Calculated properties

At the HSE06 hybrid DFT level, Cu substituting for Pt (site 2 of 4) in Zr2NbPt9 in P4/mmm (1 in 18) shows a substitution energy of 1.76 eV.
According to DFT (PBEsol), a Cu-on-Co substitution in AlCoSi in P2₁/m, #11 (sublattice concentration 1/12) has a substitution energy of 1.29 eV.
At the PET-MAD-S 1.6 (machine-learned potential) level, an Al-on-Au substitution in Au₂Te₂Y₇ in Imm2, #44 (sublattice concentration 1/6) shows a substitution energy of 1.01 eV.
According to HSE06 hybrid DFT, a Si-on-C substitution (site 3 of 3) in C₆Nb₅Ta in P3̄m1, #164 (sublattice concentration 1/24) (remark: doubtful: it includes the strain energy of another functional's geometry) has a substitution energy of 3.28 eV.
According to r²SCAN+SOC, Pb substituting for Al (site 2 of 3) in InAl3B2As6 in P1 (1 in 6) (remark: doubtful: it includes the strain energy of another functional's geometry) has a substitution energy of 2.48 eV.
At the HSE06+D3(BJ) level, I substituting for Te in Zn4Se3Te in Pmm2 (1 in 4) (remark: doubtful: it includes the strain energy of another functional's geometry) shows a substitution energy of 0.78 eV.
At the r2SCAN meta-GGA level, Cd substituting for Ga (5-fold site) in BaPtGa3 in C2/c (1 in 18) shows a substitution energy of 0.65 eV.
According to r²SCAN+rVV10, a Pb-on-Al substitution (site 2 of 2) in AlAs₄Ga₃ in R3m, #160 (sublattice concentration 1/6) (remark: doubtful: it includes the strain energy of another functional's geometry) has a substitution energy of 2.35 eV.
At the HSE06 hybrid DFT level, a Cr-on-vanadium substitution (site 2 of 4) in CaO₁₀V₄ in Pm, #6 (sublattice concentration 1/8) (remark: doubtful: it includes the strain energy of another functional's geometry) shows a substitution energy of 2.91 eV.
According to r²SCAN+SOC, a Br-on-Te substitution in SbSc₅Te₄ in I4/m, #87 (sublattice concentration 1/12) (remark: doubtful: it includes the strain energy of another functional's geometry) has a substitution energy of 0.59 eV.
According to r²SCAN+SOC, a Zn-on-In substitution in Au₂InPd in I4̄m2, #119 (sublattice concentration 1/8) has a substitution energy of 0.15 eV.
According to PET-OMAD-S (machine-learned potential), an As-on-Ge substitution in Ge₂Ru₂Y in I4/mmm, #139 (sublattice concentration 1/10) has a substitution energy of -0.33 eV.
According to mBEEF, an Au-on-Cu substitution (4-fold site) in As₄Ca₂Cu₃Mg in P4̄m2, #115 (sublattice concentration 1/12) (remark: doubtful: it includes the strain energy of another functional's geometry) has a substitution energy of -0.37 eV.
According to PET-MAD-S 1.6 (machine-learned potential), an I-on-Se substitution (site 1 of 4) in MoS₂Se₂Ta in P3m1, #156 (sublattice concentration 1/12) (remark: doubtful: it includes the strain energy of another functional's geometry) has a substitution energy of 1.45 eV.
According to HSE06 hybrid DFT, an In-on-Ga substitution (site 2 of 3) in AlAu₃Ca₂Ga₄ in C222, #21 (sublattice concentration 1/12) has a substitution energy of 0.16 eV.
According to PET-OMat-S (machine-learned potential), a Ti-on-Cr substitution in tetragonal BCr₂ (sublattice concentration 1/16) has a substitution energy of -0.12 eV.
According to r2SCAN meta-GGA, a Co-on-Pt substitution in HfMgPt₂Sr in I4̄m2, #119 (sublattice concentration 1/10) has a substitution energy of 2.79 eV.
At the HSE06 hybrid DFT level, Ba substituting for La in LaNiGa3 in I4mm (1 in 5) shows a substitution energy of 1.73 eV.
According to HSE06 hybrid DFT, an Y-on-Mo substitution in epsilon-MoO₃ (sublattice concentration 1/8) (remark: doubtful: it includes the strain energy of another functional's geometry) has a substitution energy of 1.91 eV.
According to r²SCAN+SOC, an In-on-Au substitution (8-fold site) in Au₆Mg in P4/mmm, #123 (sublattice concentration 1/24) (remark: doubtful: it includes the strain energy of another functional's geometry) has a substitution energy of -0.71 eV.
According to DFT (PBEsol), an Al-on-Ga substitution in BaGa₄Pd₃ in P4/mmm, #123 (sublattice concentration 1/16) has a substitution energy of -0.17 eV.
According to r²SCAN+D3(BJ)-ATM, a Zn-on-Al substitution in delafossite AlCuO₂ in R3̄m, #166 (sublattice concentration 1/7) (remark: doubtful: it includes the strain energy of another functional's geometry) has a substitution energy of 4.88 eV.
According to PET-MAD-S 1.6 (machine-learned potential), a N-on-P substitution (site 1 of 5) in As₃Ga₇InP₅ in Pm, #6 (sublattice concentration 1/10) has a substitution energy of 1.55 eV.
According to HSE06 hybrid DFT, a Ru-on-Zn substitution in NTi₂Zn in P6₃/mmc, #194 (sublattice concentration 1/8) has a substitution energy of 0.34 eV.
According to r²SCAN+rVV10, a Pt-on-Ni substitution in La₂NiY in P4mm, #99 (sublattice concentration 1/8) has a substitution energy of -1.95 eV.
At the SCAN+rVV10 level, a Zr-on-Hf substitution (14-fold site) in Hf₂Pt in Fd3̄m, #227 (sublattice concentration 1/16) (remark: doubtful: it includes the strain energy of another functional's geometry) shows a substitution energy of 0.03 eV.
According to vdW-DF2, a Cu-on-Co substitution in Co₂HfSi₂ in I4/mmm, #139 (sublattice concentration 1/10) has a substitution energy of 1.21 eV.
At the AM05 level, a Ge-on-P substitution in NaCl-type InP (sublattice concentration 1/16) (remark: doubtful: it includes the strain energy of another functional's geometry) shows a substitution energy of 0.53 eV.
According to PET-MAD-S 1.6 (machine-learned potential), a S-on-P substitution (site 5 of 5) in As₃In₈P₅ in P3m1, #156 (sublattice concentration 1/15) has a substitution energy of -0.47 eV.
At the DFT (PBEsol) level, a Cr-on-vanadium substitution in CaMn₃O₁₂V₄ in Im3̄, #204 (sublattice concentration 1/8) shows a substitution energy of 1.20 eV.
According to HSE06 hybrid DFT, O substituting for Cl in K4HClBr2 in P2/m (1 in 4) (remark: doubtful) has a substitution energy of 2.90 eV.
At the DFT (PBEsol) level, a Pb-on-Mg substitution in CuGaLaMg in F4̄3m, #216 (sublattice concentration 1/8) shows a substitution energy of 0.15 eV.